Simulation summary

r2SCAN+D3(BJ) run on rhombohedral Te2As2S (space group R-3m, no. 166) finished: volume = 25.5 Å³/atom